Calculated properties

Q: What does rev-vdW-DF2 give for CH₃C(CH)NCHCH/NiSi(010) (Ni/Si-terminated, axis convention b < a < c)?
A: The shortest bond from adsorbate C to surface Si is 1.86 Å, the shortest bond from adsorbate N to surface Si is 1.81 Å, the longest C-C bond length within the adsorbate is 1.50 Å and the longest C-N bond length within the adsorbate is 1.41 Å.

Q: What does rev-vdW-DF2 give for CH₃CHCH₂/MoSi₂(110) (tetragonal phase, Mo/Si-terminated)?
A: The shortest bond from adsorbate C to surface Si is 1.95 Å, the shortest bond from adsorbate C to surface Mo is 2.62 Å, the shortest bond from adsorbate H to surface Mo is 2.07 Å, the longest C-H bond length within the adsorbate is 1.16 Å and the longest C-C bond length within the adsorbate is 1.53 Å.